derived from AMSET without the carriers' screening of phonons (r2SCAN's bands fitted to HSE06's, with spin-orbit coupling), and from the phonons' Boltzmann equation (r2SCAN) gives MoO3 (space group R-3) (temperature: 300) a peak n-type ZT at 900 K with the lattice thermal conductivity scaled from 300 K of 0.49.
derived from AMSET without the carriers' screening of phonons (r2SCAN's bands fitted to HSE06's, with spin-orbit coupling), and from the phonons' Boltzmann equation (r2SCAN+rVV10) gives Au3NbTe4 (space group Fmm2) a peak n-type ZT at 900 K with the lattice thermal conductivity scaled from 300 K of 3.70.